Computed values

harmonic transition-state theory on rev-vdW-DF2 run on Si3H8(ads) → SiH3SiH2(ads) + SiH3(ads) on the Si-terminated (10-12) surface of NbSi2 at a N(CH3)2 precoverage of 3.9 nm⁻², 1.53 nm² cell (remark: this method missed its lab check on clean surfaces' barriers; the surface itself rearranges; the layer rearranges into a higher form than its reference, and a lower one may exist; an adsorbed state may be short-lived; only an estimate, as no saddle converged) finished: log10 of the backward rate constant in s⁻¹ (300 °C, per site at unit coverages) = -1.8
HSE06 on r2SCAN+rVV10 geometries run on polar orthorhombic (Pca21) ZrO2 with La on 6.25% of the cation sites and Nb on 6.25% of the cation sites, (001) film at +2% biaxial strain, one quasi-random Zr28La2Nb2O64 cell, uniform polarization reversal through the tetragonal structure (remark: the tetragonal structure is no minimum here, so the path may pass by others) finished: calculated band gap (at the transition state) = 4.87 eV
r2SCAN meta-GGA run on a Si dangling bond (backed by three C) near the interface of SiO2 on 4H-SiC(1-100), 0.2 Å into the 4H-SiC from interface 1, total charge 0, reaction: Si• + H2O → Si-OH + H (remark: one path at one site in one model; not checked against measurements) finished: forward barrier = 1.07 eV
r2SCAN meta-GGA run on Sc,P co-doped antipolar orthorhombic Pbca HfO2 with 3.12% Sc and 3.12% P on the cation sites, stress-free, one quasi-random Hf30ScPO64 cell (remark: not checked against measurements) finished: shortest edge of the pseudocubic cell = 5.004 Å, middle edge of the pseudocubic cell = 5.078 Å, longest edge of the pseudocubic cell = 5.241 Å